Task: estimate the rev-vdW-DF2 result for gaseous Ga(C7H9N)Cl3 (C7H9N has SMILES Cc1cncc(C)c1) (from the crystal with space group P-1, 2 formula units per primitive cell).
Answer: dipole moment 10.10 D, mean Ga-Cl bond length 2.168 Å and mean Ga-N bond length 2.041 Å

Task: estimate the ωB97M-V without VV10//ωB97X-D3(BJ) result for gaseous OsMe3 (name: trimethylosmium).
Answer: dipole moment 0.56 D

Q: What does scalar-relativistic r²SCAN give for the P–Pd pair (neutral atoms, isolated) (positive sign corresponds to δ+ on Pd, lowest electronic state obtained)?
A: The dipole moment (0.25 Å apart) is -0.80 D, the dipole moment (0.3 Å apart) is -1.63 D, the dipole moment (0.35 Å apart) is -1.62 D, the dipole moment (0.4 Å apart) is -1.72 D, the dipole moment (0.45 Å apart) is 0.19 D and the dipole moment (0.5 Å apart) is 0.86 D.

Task: estimate the PBE0-D3(BJ) result for gaseous MoCl5I.
Answer: dipole moment 1.07 D, HOMO energy -8.19 eV, computed HOMO-LUMO gap 2.46 eV, zero-point energy 19.0 kJ/mol, standard entropy at 298 K 446 J/(mol K) and harmonic wavenumber of the strongest infrared band 387 cm-1

Task: estimate the ωB97M-V without VV10//ωB97X-D3(BJ) result for gaseous GeCl3(OSiH3) (name: trichloro(siloxy)germane).
Answer: dipole moment 0.85 D

Task: estimate the ωB97X-D3(BJ) result for gaseous NiCl.
Answer: dipole moment 5.60 D

Q: What does ωB97X-D3(BJ) give for gaseous PtHF5 (remark: a species has a lower, rearranged form)?
A: The dipole moment is 2.25 D.

Task: estimate the scalar-relativistic r²SCAN result for the Cu–Ta pair (neutral atoms, isolated) (positive sign corresponds to δ+ on Ta, lowest electronic state obtained).
Answer: dipole moment (1.4 Å apart) 3.15 D, dipole moment (1.5 Å apart) 2.21 D, dipole moment (1.6 Å apart) 2.08 D, dipole moment (1.8 Å apart) 1.70 D, dipole moment (2 Å apart) 1.32 D and dipole moment (2.2 Å apart) 1.11 D